Calculated properties

[PBEsol] orthorhombic magnesium germanium nitride, Bi(Ge), site fraction 1/8: substitution energy E_sub = 4.10 eV
[PBEsol] BeZn3SeTe3 (Cm), neutral Se-on-Te antisite (next to 4 Zn), 32-atom cell, from the pure elements: formation energy E_f = -0.61 eV